* Mo(PF3)6(g) + O2(g) → Mo(s) + 2 POF3(g) + 4 PF3(g): r²SCAN+rVV10//rev-vdW-DF2 (remark: this method missed its lab check, putting depositions too far uphill) electronic reaction energy -1.89 eV, reaction free energy with each gas at 1 bar (200 °C) -5.31 eV, reaction free energy with each gas at 1 bar (300 °C) -5.96 eV, reaction free energy with each gas at 1 bar (400 °C) -6.59 eV
* the reaction MoO2Br2(g) + 3/2 Si2Cl6(g) + 13/2 H2(g) → MoSi2(s) + SiBr2(g) + 9 HCl(g) + 2 H2O(g): rev-vdW-DF2 (remark: this method missed its lab check, putting depositions too far uphill) electronic reaction energy 5.72 eV, reaction free energy with each gas at 1 bar (200 °C) 3.64 eV, reaction free energy with each gas at 1 bar (300 °C) 3.15 eV, reaction free energy with each gas at 1 bar (400 °C) 2.67 eV
* the reaction NiCp(NO)(g) + 5/2 N2H4(g) → Ni(s) + 5 HCN(g) + 5 H2(g) + NO(g): rev-vdW-DF2 (remark: this method missed its lab check, putting depositions too far uphill) electronic reaction energy 6.34 eV, reaction free energy with each gas at 1 bar (200 °C) -0.23 eV, reaction free energy with each gas at 1 bar (300 °C) -1.30 eV, reaction free energy with each gas at 1 bar (400 °C) -2.38 eV
* ZrI4(g) + 4 SiH4(g) → ZrSi2(s) + 2 SiI2(g) + 8 H2(g): r²SCAN+rVV10//rev-vdW-DF2 (remark: this method missed its lab check, putting depositions too far uphill) electronic reaction energy 3.41 eV, reaction free energy with each gas at 1 bar (200 °C) 0.35 eV, reaction free energy with each gas at 1 bar (300 °C) -0.21 eV, reaction free energy with each gas at 1 bar (400 °C) -0.80 eV
* reaction Cu(hfac)(vtms)(g) + 11/2 H2O2(g) → Cu(s) + vtms(g) + 5 CO2(g) + 3 H2O(g) + 6 HF(g), hfac: hexafluoroacetylacetonate, vtms: vinyltrimethylsilane, SiC5H12: RPBE//rev-vdW-DF2 (remark: this method missed its lab check, putting depositions too far uphill) electronic reaction energy -20.55 eV, reaction free energy with each gas at 1 bar (200 °C) -26.74 eV, reaction free energy with each gas at 1 bar (300 °C) -27.94 eV, reaction free energy with each gas at 1 bar (400 °C) -29.14 eV
* reaction 1/2 [ScI3]2(g) + 5/2 SiH4(g) → ScSi(s) + 3/2 SiI2(g) + 5 H2(g): RPBE//rev-vdW-DF2 (remark: this method missed its lab check, putting depositions too far uphill) electronic reaction energy 3.16 eV, reaction free energy with each gas at 1 bar (200 °C) 0.94 eV, reaction free energy with each gas at 1 bar (300 °C) 0.53 eV, reaction free energy with each gas at 1 bar (400 °C) 0.10 eV
* reaction 2 Ni(iPr-dad)2(g) + 3/2 [AlCl3]2(g) → Ni2Al3(s) + 8 CH3CCH(g) + 8 HCN(g) + 15/2 H2(g) + 9 HCl(g), iPr-dad: 1,4-diisopropyl-1,4-diazabutadiene: optB88-vdW//rev-vdW-DF2 (remark: this method missed its lab check, putting depositions too far uphill) electronic reaction energy 40.68 eV, reaction free energy with each gas at 1 bar (200 °C) 15.24 eV, reaction free energy with each gas at 1 bar (300 °C) 10.77 eV, reaction free energy with each gas at 1 bar (400 °C) 6.30 eV
* overall reaction TiF4 (g) + 2Si2Cl6 (g) + 6H2 (g) → TiSi2 (s) + 2SiF2 (g) + 12HCl (g): r²SCAN+rVV10//rev-vdW-DF2 (remark: this method missed its lab check, putting depositions too far uphill) electronic reaction energy 12.03 eV, reaction free energy with each gas at 1 bar (200 °C) 8.15 eV, reaction free energy with each gas at 1 bar (300 °C) 7.37 eV, reaction free energy with each gas at 1 bar (400 °C) 6.60 eV
* reaction Ru(CH2CHCHCH2)(PhEt)(g) + 9 H2(g) → Ru(s) + 7/2 C2H4(g) + 5 CH4(g), PhEt: ethylbenzene: optB88-vdW//rev-vdW-DF2 (remark: this method missed its lab check, putting depositions too far uphill) electronic reaction energy -4.92 eV, reaction free energy with each gas at 1 bar (200 °C) -3.75 eV, reaction free energy with each gas at 1 bar (300 °C) -3.75 eV, reaction free energy with each gas at 1 bar (400 °C) -3.72 eV
* reaction Ni(iPr-dad)2(g) + AlH3(N(CH3)3)(g) → NiAl(s) + 2 iPr-dad(g) + N(CH3)3(g) + 3/2 H2(g), iPr-dad: 1,4-diisopropyl-1,4-diazabutadiene: rev-vdW-DF2 (remark: this method missed its lab check, putting depositions too far uphill) electronic reaction energy -0.46 eV, reaction free energy with each gas at 1 bar (200 °C) -2.51 eV, reaction free energy with each gas at 1 bar (300 °C) -2.90 eV, reaction free energy with each gas at 1 bar (400 °C) -3.30 eV
* W(C6H6)2(gas) + 6 H2O2(gas) → W(solid) + C6H6(gas) + 6 CO2(gas) + 9 H2(gas): RPBE//rev-vdW-DF2 (remark: this method missed its lab check, putting depositions too far uphill) electronic reaction energy -18.71 eV, reaction free energy with each gas at 1 bar (200 °C) -25.54 eV, reaction free energy with each gas at 1 bar (300 °C) -26.61 eV, reaction free energy with each gas at 1 bar (400 °C) -27.70 eV
* reaction Ni(acac)2(g) + 1/2 Si2Cl6(g) + 9/2 H2(g) → NiSi(s) + 2 CH2CHCHCCH2(g) + 3 HCl(g) + 4 H2O(g), acac: acetylacetonate: rev-vdW-DF2 (remark: this method missed its lab check, putting depositions too far uphill) electronic reaction energy 4.39 eV, reaction free energy with each gas at 1 bar (200 °C) 1.72 eV, reaction free energy with each gas at 1 bar (300 °C) 1.12 eV, reaction free energy with each gas at 1 bar (400 °C) 0.54 eV
* reaction ScSi(s) + SiH3N(CH3)2(g) → ScN(s) + 2 SiC(s) + 9/2 H2(g): RPBE//rev-vdW-DF2 (remark: not checked against measurements) electronic reaction energy -1.28 eV, reaction free energy with each gas at 1 bar (200 °C) -3.58 eV, reaction free energy with each gas at 1 bar (300 °C) -3.90 eV, reaction free energy with each gas at 1 bar (400 °C) -4.24 eV
* reaction TiCpCl3(g) + 7/4 N2H4(g) → TiN(s) + CpH(g) + 3/4 N2(g) + 3 HCl(g) + NH3(g): optB88-vdW//rev-vdW-DF2 (remark: this method missed its lab check, putting depositions too far uphill) electronic reaction energy -0.15 eV, reaction free energy with each gas at 1 bar (200 °C) -2.53 eV, reaction free energy with each gas at 1 bar (300 °C) -2.92 eV, reaction free energy with each gas at 1 bar (400 °C) -3.31 eV
* reaction MoH2Cp2(g) + NH3(g) → MoN(s) + 25/6 C2H2(g) + 5/3 CH4(g): rev-vdW-DF2 (remark: this method missed its lab check, putting depositions too far uphill) electronic reaction energy 6.68 eV, reaction free energy with each gas at 1 bar (200 °C) 3.30 eV, reaction free energy with each gas at 1 bar (300 °C) 2.67 eV, reaction free energy with each gas at 1 bar (400 °C) 2.03 eV
* reaction Pt(CH3)2(cod)(g) + (CH3)3CNH2(g) → Pt(s) + CH3C(CH2)NH2(g) + 11/2 C2H4(g), cod: 1,5-cyclooctadiene: rev-vdW-DF2 (remark: this method missed its lab check, putting depositions too far uphill) electronic reaction energy 3.68 eV, reaction free energy with each gas at 1 bar (200 °C) -0.45 eV, reaction free energy with each gas at 1 bar (300 °C) -1.22 eV, reaction free energy with each gas at 1 bar (400 °C) -1.99 eV